Task: estimate the PBEsol+DMFT result for BaCu3O4 (space group Cmmm, No. 65).
Answer: maximum long-time d-shell magnetic moment in the paramagnetic phase 0.442 Bohr magnetons and largest instantaneous d-shell magnetic moment 0.905 Bohr magnetons

Task: estimate the DFT-r2SCAN result for the (100) facet of ZrIn2Al (space group I4/mmm, No. 139) (film thickness 10.3 Å) (remark: doubtful).
Answer: density of states within about 0.2 eV of the Fermi energy 0.553 states/eV per atom

Task: estimate the HSEsol result for Ga incorporated on the Si sublattice (5-fold site) in Sr2Pt4NiSi3 (space group P-4m2, No. 115) (1 of 12 replaced).
Answer: density of states within about 0.4 eV of the Fermi energy 0.421 states/eV per atom

Q: What does DFT-r2SCAN give for V substituting for Nb in Rb2NbCl6 (space group Fm-3m) (1 in 4) (remark: doubtful: the run may have ended in a false, metastable or unconverged electronic or spin state)?
A: The substitution energy is -1.0 eV.

Task: estimate the DFT-HSE06 result for the neutral Pd vacancy (11-fold site) in BaPd6Si4 (space group P-6m2, No. 187) (vs. pure elements, 33 atoms/cell) (remark: doubtful: it includes the strain energy of another functional's geometry).
Answer: formation energy E_f 2.3 eV

Task: estimate the DFT-HSE06 result for KRbAsOF5 (space group Imm2, No. 44).
Answer: heat of formation -2.4 eV atom⁻¹

Q: What does DFT-HSE06 give for Sn incorporated on the Ga sublattice (site 1 of 5) in InGa5P2As4 (space group Pmm2, No. 25) (1 of 10 replaced)?
A: The calculated widest gap in the density of states around EF is 0.968 eV and the calculated energy gap between occupied and unoccupied states is 0.000 eV.

Task: estimate the PET-OMat-S+D3(BJ) (machine-learned potential) result for the (100) facet of In2AlAs3 (space group C2, No. 5) (film thickness 12.6 Å).
Answer: surface energy γ 0.8 J/m^2

Q: What does DFT-r2SCAN give for the neutral La vacancy in LaNbO4 (space group P21, No. 4) (vs. pure elements, 24 atoms/cell)?
A: The formation energy E_f is 14.4 eV.

Q: What does DFT-r2SCAN give for a neutral H interstitial in ScAl2 (space group Cmmm, No. 65) (simulation box of 72 atoms)?
A: The largest displacement of a host atom is 0.243 Å.

Task: estimate the r2SCAN+D3(BJ) result for Mg2Pd3Sn (space group P-3m1, No. 164).
Answer: density of states within about 0.2 eV of the Fermi energy 0.323 states/eV per atom

Q: What does DFT-r2SCAN give for the (010) surface of Ti2Ni2GeSi (space group Pmc21) (21.1 Å film)?
A: The density of states within about 0.2 eV of the Fermi energy is 0.484 states/eV per atom.

Task: estimate the r2SCAN+SOC result for Zr6IrCu5 (space group Cmmm, No. 65).
Answer: density of states within about 0.4 eV of the Fermi energy 0.872 states/eV per atom

Q: What does revTPSS give for Sn incorporated on the Bi sublattice in PtPb3Bi (space group P42/mnm, No. 136) (1 of 8 replaced)?
A: The density of states within about 0.4 eV of the Fermi energy is 0.426 states/eV per atom.

Task: estimate the r2SCANh result for Cs2MgCrH6 (space group P-3m1, No. 164).
Answer: volume 17 Å^3/atom

Task: estimate the vdW-DF-C09 result for Pd4GeSe8 (space group I-4m2, No. 119).
Answer: density of states within about 0.4 eV of the Fermi energy 0.534 states/eV per atom

Q: What does PBEsol+DMFT give for TiW2Mn (space group P4/nmm, No. 129)?
A: The maximum long-time d-shell magnetic moment in the paramagnetic phase is 0.159 Bohr magnetons, the largest instantaneous d-shell magnetic moment is 1.910 Bohr magnetons and the QP mass enhancement is 1.145.

Task: estimate the HSE12s result for the (10-10) facet of CePd2In (space group P63/mmc, No. 194) (film thickness 8.0 Å) (remark: doubtful: it includes the strain energy of another functional's geometry).
Answer: surface energy γ 0.2 J/m^2

Task: estimate the optB88-vdW result for Ta substituting for W (next to 6 S) in W3VS7Te (space group P1) (1 in 6).
Answer: density of states within about 0.4 eV of the Fermi energy 0.413 states/eV per atom

Q: What does MACE-MPA-0 (machine-learned potential) give for the (11-20) facet of Ba2SnTe3 (space group P-3m1, No. 164) (film thickness 7.1 Å)?
A: The surface energy γ is 0.4 J/m^2.

Task: estimate the DFT-r2SCAN result for Ti5Pt4Pd (space group P4/mmm, No. 123).
Answer: density of states within about 0.2 eV of the Fermi energy 1.028 states/eV per atom

Task: estimate the DFT-PBEsol result for a neutral native Se interstitial in K2Y4Cu4Se9 (space group C2/m, No. 12) (vs. pure elements, 38 atoms/cell) (remark: doubtful: it relaxed to a cell whose proportions differ from the given one's by over 8%).
Answer: formation energy E_f 0.6 eV

Task: estimate the PET-MAD-S 1.6+D3(BJ) (machine-learned potential) result for the (10-10) surface of NaIrS2 (space group P-3m1) (9.4 Å film).
Answer: surface energy γ 1.2 J/m^2

Q: What does DFT-r2SCAN give for Hg incorporated on the Na sublattice in Na2AgP (space group Cmcm, No. 63) (1 of 16 replaced)?
A: The substitution energy is 1.5 eV.

Task: estimate the PET-MAD-S 1.6 (machine-learned potential) result for the (101) facet of Nb2Pd (space group I4/mcm, No. 140) (film thickness 6.0 Å).
Answer: surface energy γ 2.2 J/m^2

Q: What does DFT-PBEsol give for a neutral Mn interstitial in MnIn2SnO6 (space group R3) (40-atom cell)?
A: The density of states within about 0.4 eV of the Fermi energy is 0.075 states/eV per atom, the spin polarization near the Fermi level is -33.03 %, the net spin magnetic moment per cell is 24.07 Bohr magnetons and the maximum site-projected spin moment is 4.146 Bohr magnetons.

Task: estimate the DFT-HSE06 result for the (100) facet of La3Pd2Si2N3 (space group I4/mmm, No. 139) (film thickness 7.7 Å) (remark: doubtful: it includes the strain energy of another functional's geometry).
Answer: surface energy γ 1.2 J/m^2

Task: estimate the DFT-r2SCAN result for Pb incorporated on the Al sublattice (next to 2 N) in Al3NP2 (space group Imm2, No. 44) (1 of 27 replaced).
Answer: substitution energy 2.7 eV

Task: estimate the DFT-r2SCAN result for the (010) surface of BaMo2F8 (space group Immm) (8.3 Å film) (remark: not the ground state).
Answer: net magnetic moment μ 0.5 μB/atom

Task: estimate the HSE12s result for the (100) facet of MnAg3S4 (space group I-42m, No. 121) (film thickness 5.6 Å) (remark: doubtful: this k-mesh is coarse for a metal).
Answer: CBM depth below vacuum 5.6 eV

Task: estimate the DFT-PBEsol result for the (100) facet of Rb2SiH5F (space group I4mm, No. 107) (film thickness 11.4 Å).
Answer: surface energy γ 0.2 J/m^2

Task: estimate the DFT-PBEsol result for the (110) facet of NbMnCoGa (space group F-43m, No. 216) (film thickness 6.2 Å).
Answer: WF 4.6 eV